First-principles data

| Crystal | Symmetry | System | Theory | Remark | Result |
|---|---|---|---|---|---|
| Ca2CrPO7 | Cm | neutral O vacancy (site 2 of 5), 33-atom cell | HSE06 | doubtful | theoretical maximum gap around the Fermi energy 2.231 eV |
| ordered Sn0.25Si0.25Ge0.5Se2 | C2 | - | BEEF-vdW | doubtful | harmonic mean of the directional hole effective masses 0.623 m_e |
| TaCoNi2 | I-4m2 | (100) surface, 7.2 Å film | HSE06 | - | theoretical bandgap 0.00 eV |
| A15 Nb3Sn | Pm-3n | - | SCAN+rVV10 | - | density of electronic states g(E) within roughly 0.4 eV on either side of the Fermi level 1.087 states/eV per atom |